Calculated properties

We ran MACE-MPA-0 (machine-learned potential) on CoInSn in P4/mbm, #127 (1 + 1 superlattice) and found that its volume is 18.6 Å³ per atom.
We ran PBEsol on Ti2TaWMo2Co2 in Pmm2, #25 (2 + 2 superlattice) and found that its volume is 14.5 Å³ per atom.